Calculated properties

Compound  Symmetry  Case  Functional  Theoretical band gap [eV]  expt.
YScO₃  Imma, #74  at p = 10 GPa  r²SCAN0  6.6  YScO3 (phase not stated): band gap 5.8 eV (film, co-sputtered on Ge)
spinel CdIn₂O₄  Fd3̄m, #227  uniaxially strained by +1% along [001]  vdW-DF-cx  0.9  -
Ca2OsO6  P-3  -  LDA  0.9  -
Cs₂AgCl₇  I4/mmm, #139  uniaxially strained by +0.8% along [001]  DD-RSH-CAM  2.5  -